According to PBEsol on HSE06 geometries, a H interstitial in zinc-blende GaAs (F-43m, cubic) (charge 0, spin 1/2, about C3v symmetry, nucleus: As with 4 Ga at 2.44 to 2.45 Å, 8.54 Å from the atom with the most spin, mean of 3 alike) (remark: this charge is never the stable one) has a quadrupole coupling eQVzz/h of ⁷⁵As of -7.12 MHz and a net spin on the atom (in its Voronoi cell) of 0.011 electrons.